At the HSE06 level, wurtzite AlN doped with 16.7% In on the cation sites (stress-free, one quasi-random Al40In8N48 cell) shows a static dielectric constant perpendicular to c at fixed strain of 8.31 and a c-axis static dielectric constant, strain-clamped of 9.69.

According to r2SCAN on r2SCAN+rVV10 geometries, a Zr atom (in Cl3Zr; bonded to 3 Cl, and to 3 F of the surface) of reacted ZrCl4 (split into Cl3FZr (with F from the slab, on F) and Cl (on Si)) on fluorine-passivated Si(100)-2×1 surface with a single F on every dimer atom (coverage 0.85 per nm²) (remark: other products may be lower; less sure, as electrons probably drifted into a level that the hole pulls down) has an atoms-in-molecules (AIM) charge on Zr with the core vacancy present and its charge counted of 2.44 e and a change in adsorbate Bader electron population from the ground state to the core-hole state (overestimates electron transfer) of 0.26.

According to r²SCAN, an O atom (bonded to 2 In and 1 Zn; 3.75 Å from the defect) at an O vacancy holding one H (charge -1; as H on metal; the missing O was bonded to 1 In, 1 Ga and 2 Zn; nearest metals In at 1.4 Å, In at 2.1 Å, In at 2.1 Å, Zn at 3.0 Å and Ga at 3.4 Å) in In-Ga-Zn oxide (amorphous, 4:2:3 metal atomic ratio) (remark: not checked against measurements; a learned potential made the glass; metals trap two of the electrons, and in HSE06 such forms are almost never as stable as charge +1; without the cell's charged background, about 0.2 eV higher per unit of positive charge; with the core hole its sign may differ) has an initial-state ΔBE(O 1s) vs. the O mean in the defect-free film of -1.08 eV and a defect-induced initial-state shift in the O 1s binding energy of the same atom of -0.12 eV.

At the HSE06 level, a F_O-V_O pair in monoclinic HfO2 [P21/c, monoclinic] (in its lowest form at each charge) (remark: not checked against measurements) shows an E_f(strained) − E_f(unstrained) for q = +1 at E_F = E_VBM, hydrostatic ΔV/V_0 = -1.5% of -30 meV, an E_f(strained) − E_f(unstrained) for q = +1 at E_F = E_VBM, hydrostatic ΔV/V_0 = +1.5% of 4 meV, a ΔE_form (-2% biaxial strain, (001) plane, q = +1, E_F at VBM) of -125 meV, a ΔE_form (+2% biaxial strain, (001) plane, q = +1, E_F at VBM) of -10 meV, a formation energy change ΔE_form at the VBM for defect charge +1 (uniaxial stress ∥ [100], -1% strain) of -33 meV and a formation energy change ΔE_form at the VBM for defect charge +1 (uniaxial stress ∥ [100], +1% strain) of 24 meV.